Relaxed structures from a DFT study of the ligand transfer F* + TiCl4 → Cl* + TiFCl3, which hands Cl to a top Ga atom (originally bonded to 3 F and 2 O; already with 2 Cl in place of as many F) on fluorinated β-Ga2O3(010), with 11.6 F per nm²

They can include metastable forms and reference structures, such as a clean host or a free molecule. Learned potentials proposed many of the starting structures, and made any amorphous part.

A slab (Cl6F30Ga48O56Ti), relaxed in r2SCAN+rVV10 with the first 48 atoms held:
141
Lattice="11.595 0 0 -2.9132 11.8541 0 0 0 27.5" pbc="T T F"
F 0.421 1.846 6.002
F 6.207 1.847 6.006
F 2.45 10.017 6.001
F 8.243 10.016 6
F 1.438 5.93 6.186
F 7.235 5.929 6.186
F 4.337 5.929 6.371
F 10.134 5.93 6.371
Ga 0.072 5.023 7.224
Ga 5.868 5.022 7.224
Ga 2.802 6.839 7.224
Ga 8.6 6.838 7.224
F 1.545 0.019 7.572
F 7.342 0.02 7.572
Ga 1.18 1.976 7.566
Ga 6.975 1.976 7.567
O 1.456 3.825 7.609
F 4.438 3.794 7.647
O 7.253 3.825 7.608
F 10.237 3.793 7.646
O 1.418 8.035 7.608
O 7.216 8.034 7.609
F -1.565 8.067 7.646
F 4.232 8.066 7.645
Ga 1.692 9.885 7.566
Ga 7.489 9.884 7.566
F 1.327 11.842 7.574
F 7.126 11.844 7.573
O 0.003 5.939 8.832
O 2.871 5.923 8.832
O 5.801 5.938 8.832
O 8.669 5.922 8.832
O 2.711 2.022 8.922
O 8.508 2.022 8.923
Ga 2.882 4.02 8.894
Ga 8.68 4.019 8.893
Ga -0.009 7.841 8.893
Ga 5.79 7.84 8.894
O 0.161 9.838 8.921
O 5.959 9.839 8.92
Ga 4.268 1.071 9.055
Ga 10.066 1.071 9.054
O 0.104 1.823 9.086
O 5.9 1.823 9.087
O 2.77 10.037 9.085
O 8.567 10.038 9.085
Ga -1.396 10.79 9.053
Ga 4.402 10.79 9.053
Ga -0.034 4.846 10.317
Ga 5.758 4.845 10.318
Ga 2.908 7.018 10.315
Ga 8.709 7.011 10.322
O 4.155 3.964 10.377
O 9.953 3.969 10.374
O -1.284 7.898 10.373
O 4.516 7.893 10.374
O 1.537 3.844 10.469
O 7.331 3.845 10.47
O 1.336 8.022 10.472
O 7.135 8.011 10.463
O 4.263 0.067 10.598
O 10.06 0.056 10.579
Ga 1.35 1.847 10.556
Ga 7.135 1.851 10.564
Ga 1.533 10.012 10.569
Ga 7.334 10.002 10.556
O -1.395 11.788 10.602
O 4.407 11.794 10.593
O 2.812 5.99 11.85
Ga 2.977 4.072 11.895
Ga 8.772 4.08 11.886
O 0.066 5.877 11.852
O 5.865 5.865 11.857
O 8.618 5.997 11.867
Ga -0.113 7.796 11.888
Ga 5.702 7.778 11.884
O 2.789 2.073 11.976
O 8.585 2.082 11.978
O 0.086 9.789 12.008
O 5.882 9.775 11.981
Ga 10.156 1.082 12.112
O 0.175 1.947 12.074
O 5.969 1.941 12.092
O 2.693 9.926 12.089
O 8.507 9.888 12.07
Ga 4.308 10.78 12.145
Ga 4.358 1.071 12.158
Ga -1.491 10.786 12.17
O 4.211 4.136 13.383
O 10.012 4.106 13.359
Ga 0.049 4.85 13.37
Ga 5.857 4.855 13.389
Ga 2.835 7.011 13.37
Ga 8.646 7.017 13.401
O -1.302 7.734 13.392
O 4.466 7.748 13.36
O 1.611 3.922 13.509
O 7.406 3.898 13.518
O 7.064 7.93 13.507
O 1.282 7.962 13.509
Ga 7.222 9.949 13.533
O 10.117 0.001 13.596
Ga 1.435 1.883 13.551
Ga 7.258 1.896 13.559
Ga 1.422 9.972 13.591
O 4.332 0.017 13.689
O -1.467 11.828 13.698
O 4.367 11.849 13.654
O 2.867 2.134 14.766
F 5.701 2.138 14.812
F -0.105 2.181 14.789
F 2.99 9.737 14.771
O 5.843 9.715 14.848
F 8.722 9.693 14.774
O 8.663 2.116 14.856
Ga 3.107 3.98 14.887
Ga 8.931 3.96 14.875
F 0.052 5.907 14.879
F 2.759 5.946 14.86
F 5.885 5.926 14.882
F 8.535 5.898 14.854
Ga -0.138 7.866 14.883
Ga 5.551 7.876 14.872
O -0.024 9.742 14.897
Ga 10.073 0.938 15.199
Ga 4.238 0.989 15.276
Ga -1.482 10.876 15.346
Ga 4.52 10.918 15.262
F 11.501 0.037 16.07
F -1.51 7.642 16.173
F 5.953 11.827 16.27
F 4.791 7.75 16.442
F 9.665 4.147 16.453
Cl 3.068 11.845 16.715
Cl 2.796 0.195 16.876
Cl 3.872 4.078 16.886
Cl 1.12 7.734 17.005
F -1.819 9.834 17.228
Ti -0.927 8.393 17.921
Cl 9.474 6.952 18.997
Cl 0.056 9.466 19.554

A slab (Cl6F30Ga48O56Ti), relaxed in r2SCAN+rVV10 with the first 48 atoms held:
141
Lattice="11.595 0 0 -2.9132 11.8541 0 0 0 27.5" pbc="T T F"
F 0.421 1.846 6.002
F 6.207 1.847 6.006
F 2.45 10.017 6.001
F 8.243 10.016 6
F 1.438 5.93 6.186
F 7.235 5.929 6.186
F 4.337 5.929 6.371
F 10.134 5.93 6.371
Ga 0.072 5.023 7.224
Ga 5.868 5.022 7.224
Ga 2.802 6.839 7.224
Ga 8.6 6.838 7.224
F 1.545 0.019 7.572
F 7.342 0.02 7.572
Ga 1.18 1.976 7.566
Ga 6.975 1.976 7.567
O 1.456 3.825 7.609
F 4.438 3.794 7.647
O 7.253 3.825 7.608
F 10.237 3.793 7.646
O 1.418 8.035 7.608
O 7.216 8.034 7.609
F -1.565 8.067 7.646
F 4.232 8.066 7.645
Ga 1.692 9.885 7.566
Ga 7.489 9.884 7.566
F 1.327 11.842 7.574
F 7.126 11.844 7.573
O 0.003 5.939 8.832
O 2.871 5.923 8.832
O 5.801 5.938 8.832
O 8.669 5.922 8.832
O 2.711 2.022 8.922
O 8.508 2.022 8.923
Ga 2.882 4.02 8.894
Ga 8.68 4.019 8.893
Ga -0.009 7.841 8.893
Ga 5.79 7.84 8.894
O 0.161 9.838 8.921
O 5.959 9.839 8.92
Ga 4.268 1.071 9.055
Ga 10.066 1.071 9.054
O 0.104 1.823 9.086
O 5.9 1.823 9.087
O 2.77 10.037 9.085
O 8.567 10.038 9.085
Ga -1.396 10.79 9.053
Ga 4.402 10.79 9.053
Ga -0.035 4.848 10.32
Ga 5.76 4.846 10.318
Ga 2.908 7.014 10.321
Ga 8.709 7.009 10.324
O 4.155 3.968 10.378
O 9.954 3.97 10.373
O -1.282 7.895 10.375
O 4.516 7.89 10.376
O 1.539 3.849 10.469
O 7.332 3.845 10.47
O 1.338 8.019 10.471
O 7.134 8.009 10.466
O 4.262 0.068 10.599
O 10.063 0.055 10.58
Ga 1.348 1.855 10.554
Ga 7.135 1.851 10.563
Ga 1.534 10.01 10.567
Ga 7.331 9.999 10.557
O -1.394 11.796 10.591
O 4.409 11.794 10.593
Ga 2.981 4.078 11.896
Ga 8.776 4.077 11.887
O 0.068 5.875 11.857
O 5.863 5.863 11.861
O 2.814 5.993 11.862
O 8.616 5.993 11.868
Ga -0.108 7.792 11.892
Ga 5.697 7.776 11.89
O 2.789 2.08 11.979
O 8.585 2.08 11.978
O 0.088 9.787 11.995
O 5.882 9.772 11.983
Ga 10.158 1.082 12.114
O 5.969 1.941 12.088
O 0.168 1.964 12.066
O 2.694 9.927 12.088
O 8.507 9.886 12.072
Ga -1.489 10.779 12.138
Ga 4.311 10.78 12.145
Ga 4.357 1.073 12.159
O 4.211 4.126 13.386
O 10.016 4.101 13.359
Ga 5.857 4.849 13.391
Ga 0.049 4.857 13.383
Ga 2.832 7.008 13.392
Ga 8.645 7.007 13.406
O -1.309 7.735 13.392
O 4.467 7.742 13.373
Ga 1.432 1.907 13.541
O 1.611 3.922 13.52
O 7.41 3.898 13.519
O 7.071 7.933 13.516
O 1.28 7.963 13.51
Ga 7.225 9.945 13.539
O 1.44 0 13.64
Ga 7.254 1.896 13.558
Ga 1.426 9.97 13.585
O 7.206 11.851 13.597
O 4.324 0.018 13.689
O 4.363 11.848 13.653
O 2.852 2.12 14.794
F 5.692 2.137 14.79
F -0.105 2.163 14.792
F 2.989 9.743 14.779
O 5.84 9.719 14.846
F 8.744 9.695 14.802
O 8.661 2.109 14.852
Ga 3.119 3.971 14.898
Ga 8.936 3.954 14.875
F 0.041 5.914 14.886
F 2.757 5.931 14.875
F 5.898 5.923 14.88
F 8.559 5.898 14.867
Ga -0.156 7.882 14.887
Ga 5.561 7.875 14.882
O -0.036 9.757 14.86
Ga 10.065 0.928 15.204
Ga 4.232 0.979 15.285
Ga -1.469 10.919 15.251
Ga 4.51 10.917 15.261
F 11.496 0.003 16.06
F -1.456 7.716 16.251
F 5.931 11.827 16.274
F 9.69 4.115 16.445
F 4.833 7.743 16.462
F 0.886 7.777 16.54
Cl 5.944 0.018 16.707
Cl 2.73 0.085 16.871
Cl 3.946 4.04 16.874
Ti -0.419 7.993 17.96
Cl -2.007 9.488 18.368
Cl -0.915 6.125 18.909
Cl 1.151 8.859 19.215
